Computed values

- thermal ALD of Ru on Ru(0001) from Ru(C6H6)(tmm), then O3, then H2, doses: 10 Pa for 2 s then 100 Pa for 10 s then 100 Pa for 10 s, with 5 s purges, tmm: trimethylenemethane: a mean-field microkinetic model on rev-vdW-DF2 (worse than guessing on published processes) (remark: this model missed its lab check; the model has no sink for the precursor's carbon, so any that stays limits growth; self-limited growth) net areal density of Ru atoms added per cycle at 200 °C 3.3 atoms/nm², net areal density of Ru atoms added per cycle at 300 °C 4.0 atoms/nm², net areal density of Ru atoms added per cycle at 400 °C 2.3 atoms/nm²
- Pb2Pt [I4/mcm, no. 140], r2SCAN structure: HSE06 + Boltzmann transport with a constant relaxation time (remark: the same calculation in r2SCAN missed its lab check on Hall coefficients for a constant mean free path; the mean Hall coefficient's sign depends on the scattering that is assumed) normal Hall coefficient at 295 K (low field along a, negative for n-type conduction) -0.236 ×10⁻¹⁰ m³/C, ordinary weak-field Hall coefficient at 295 K with the field along the c axis (negative for electron-like carriers) -0.917 ×10⁻¹⁰ m³/C, direction-averaged ordinary low-field Hall coefficient RH at 295 K (negative for electrons) -0.463 ×10⁻¹⁰ m³/C
- pristine α-Al2O3(0001), ordered monolayer of the sulfonic acid C6H6O3S (R-SO3H → RSO3* + H*, R = phenyl, H* on a surface anion): rev-vdW-DF2 (remark: not checked against measurements; a small difference, which magnifies errors; at one density or more, includes a rearrangement of the surface) reaction energy per additional molecule as coverage goes from 3.41 to 5.11 nm⁻² (negative if favourable) -2.0 eV
- Al7BN8 [Cm, no. 8], substitutional Sb impurity at the Al site (SbAl), an ordered alloy, on the 4b site with 4 N neighbours at a mean 1.90 Å: r2SCAN no. of unpaired e⁻ (charge +2) 0.0, no. of unpaired e⁻ (charge +1) 1, no. of unpaired e⁻ (charge 0) 0.0, no. of unpaired e⁻ (charge -2) 0.0, no. of unpaired e⁻ (charge -3) 1, m_loc(Sb), q = +1, PAW-sphere projection 0.14 μ_B
- gas-phase dissociative electron attachment e⁻ + InMe2Et → InMeEt⁻ + CH3: ωB97M-V//ωB97X-D3(BJ) (remark: not checked against measurements) thermochemical reaction threshold ΔE(0 K) 1.47 eV
- polar Pca2₁ Hf0.5Zr0.5O2 with cation-site fractions of 3.12% Sc and 3.12% P, stress-free, one quasi-random Hf15Zr15ScPO64 cell, single domain, axis 1 the long one and 3 along the polarization as counted from fluorite: HSE06 (remark: not checked against measurements) elastic constant C44 87 GPa, elastic constant C55 71 GPa, elastic constant C66 111 GPa
- silicon, lattice vacancy (VSi), net spin 1 μB at charge -1 and 0 μB at charge -2: HSE06 (remark: the spin is unsure; such values missed their lab check) reorganisation energy λ for q = -1, starting at the q = -2 equilibrium geometry 0.22 eV, reorganisation energy λ for q = -2, starting at the q = -1 equilibrium geometry 0.38 eV
- gas-phase reaction SeMe → Se + Me: a collision-limit estimate on ωB97M-V//PBE0-D3(BJ) (remark: not checked against measurements) upper-bound log10 k(p→∞) at 200 °C, with k in s⁻¹ -12.9, upper-bound log10 k(p→∞) at 300 °C, with k in s⁻¹ -7.9, upper-bound log10 k(p→∞) at 400 °C, with k in s⁻¹ -4.3
- beta-silicon nitride, C-C pair (CSi–CSi), charge +1, spin 1/2, about Cs symmetry, nucleus: Si with 4 N at 1.73 to 1.79 Å, 1.79 Å from the atom with the most spin: r2SCAN on HSE06 geometries (remark: the isotropic part lacks core polarization) Si-29 contact hyperfine constant 34.3 MHz, anisotropic ²⁹Si hyperfine constant b (A∥ = a + 2b) -0.67 MHz
- non-crystalline Ga-Zn oxide of metal composition Ga:Zn = 1:1, Zn atom (neighbours O at 1.94, 1.97, 2.01 and 2.07 Å; nearest metal Ga at 2.94 Å; 2.45 Å from the defect) at interstitial H (charge 0; as H on metal; nearest metals Zn at 1.7 Å, Zn at 2.4 Å, Ga at 2.6 Å, Zn at 2.9 Å and Ga at 3.0 Å): LAK on r2SCAN geometries (remark: a learned potential made the glass; this form is never the stable one in HSE06) spin-up minus spin-down s-electron count in the atomic PAW sphere -0.002 electrons, l = 1 projected spin population in the atom's PAW augmentation sphere -0.001 electrons, net spin of d character in the atom's projector augmented-wave sphere 0.009 electrons
- the gas-phase dissociative electron attachment e⁻ + AuCl(CNMe) → AuCl⁻ + CNMe, CNMe: methyl isocyanide: PBE0-D3(BJ)//ωB97X-D3(BJ) (remark: not checked against measurements) thermochemical reaction threshold ΔE(0 K) 0.83 eV
- an isolated pair of neutral Au and Pb atoms, lowest electronic state found, spin-unrestricted: scalar-relativistic r2SCAN Nα − Nβ at R = 1.6 Å 1, Nα − Nβ at R = 1.8 Å 1, Nα − Nβ at R = 2 Å 1, Nα − Nβ at R = 2.2 Å 1, Nα − Nβ at R = 2.4 Å 1
- isolated neutral Os–Os atom pair, lowest electronic state found, relative to the separate atoms: scalar-relativistic LDA (remark: not checked against measurements; lacks spin-orbit coupling, which matters here) E_int at R = 1.8 Å -4.212 eV, E_int at R = 2 Å -6.362 eV
- Si4O5N2/Si(001), Si dangling bond (backed by three Si, a model of the Pb1 centre) near the interface, 1.1 Å into the Si from interface 2: TASK (remark: one site in one model; one charge is only metastable; the same calculation in HSE06 failed its lab check) +1/0 trap level above the silicon valence band edge -0.18 eV
- dissociative electron attachment to gas-phase MoH2F3 yielding MoHF3⁻ + H: PBE0-D3(BJ)//ωB97X-D3(BJ) (remark: not checked against measurements) thermochemical reaction threshold ΔE(0 K) 0.27 eV
- quartz (silicon dioxide) [P3221, no. 154], substitutional Cr impurity at the Si site (CrSi), in its lowest form at each charge: DD-r2SCAN (remark: the supercell may bias an open shell's anisotropy; not checked against measurements) formation energy shift per percent of tensile biaxial (001) strain, q = +1, at EF = EV 8 meV/%, rate of change of the formation energy with uniaxial-stress tensile strain along [100], q = +1, Fermi energy at the valence band edge, lowest value over orientations 1 meV/%, max. dE_f/dε over orientations (uniaxial stress ∥ [100], tensile ε > 0, q = +1, EF = E_VBM) 7 meV/%
- CH2CCHCH(ads) → CH2CCHC(ads) + H(ads) on the Rh(111) surface: RPBE//rev-vdW-DF2 (remark: not checked against measurements) surface reaction energy ΔE, each adsorbate in its own cell 0.02 eV
- the gas-phase dissociative electron attachment e⁻ + SiCl3(dmp) → SiCl2(dmp) + Cl⁻, dmp: 3-dimethylaminopropyl: r2SCAN-D4//ωB97X-D3(BJ) (remark: not checked against measurements) thermochemical reaction threshold ΔE(0 K) 0.78 eV
- rs-ZnO with 25 cation% Be, stress-free, one quasi-random Zn36Be12O48 cell: r2SCAN+rVV10 mean Zn charge state from Bader partitioning, positive for electron loss 1.33 e, mean Be charge state from Bader partitioning, positive for electron loss 1.76 e, mean O charge state from Bader partitioning, positive for electron loss -1.44 e
- F⁻ production by DEA to gas-phase CHFClI with CHClI as the neutral fragment: ωB97M-V//ωB97X-D3(BJ) (remark: not checked against measurements) thermochemical reaction threshold ΔE(0 K) 1.23 eV
- amorphous WO3 with 4.1 OH/nm² (model of the native oxide on W), reaction [C2H3O2]* + Ru(tmm)(CO)3 → [C2H3O2]Ru(tmm)(CO)2* + CO (Ru(tmm)(CO)3 = tricarbonyl(trimethylenemethane)ruthenium) at a full inhibitor layer of acetic acid (bound by AcOH + OH* → C2H3O2* + H2O; 3.4 per nm²), less one molecule per cell,, 1.46 nm² cell: rev-vdW-DF2//r2SCAN+rVV10 (remark: not checked against measurements; an unconfirmed saddle; one patch of a glass that a learned potential made) TS energy relative to separated reactants 1.37 eV, activation barrier from the adsorbed state 2.02 eV
- dangling bond on an N atom bonded to two Si and one Ga, near Si3N4/polar-Al0.25Ga0.75N interfaces, 1.1 Å into the amorphous Si3N4 from interface 1, the metal face, (0001), of Al0.25Ga0.75N against Si3N4, total charge 0, reaction: N-H + H′2 → N-H′ + HH′: RPBE (remark: one path at one site in one model; an end point may not be fully relaxed; more than one step, with one saddle converged; the path dips below its start; not checked against measurements) Ea (forward) 1.48 eV
- amorphous InGaZnO4 quenched at 3 K/ps, O atom (bonded to 3 In and 1 Zn at 1.94 to 2.39 Å), defect-free, quenched sample 7: LAK on r2SCAN geometries (remark: such values missed their lab check; a learned potential made the glass) ¹⁷O quadrupolar coupling constant C_Q 2.22 MHz
- gas-phase silylation Ir(MeCp)(cod) + SiH4 → Ir(SiH3)(cod) + MeCpH, MeCpH: 1-methylcyclopentadiene, cod: 1,5-cyclooctadiene: transition-state theory with Eckart tunneling on PBE0-D3(BJ)//ωB97X-D3(BJ) (remark: not checked against measurements; in ωB97M-V at 300 °C it's limited by the products' separation, so only an upper bound) log₁₀ of the rate coefficient in cm³ molecule⁻¹ s⁻¹ at 100 °C in the high-pressure limit -33.2, log₁₀ of the rate coefficient in cm³ molecule⁻¹ s⁻¹ at 200 °C in the high-pressure limit -27.4, log₁₀ of the rate coefficient in cm³ molecule⁻¹ s⁻¹ at 300 °C in the high-pressure limit -23.9, log₁₀ of the rate coefficient in cm³ molecule⁻¹ s⁻¹ at 400 °C in the high-pressure limit -22.0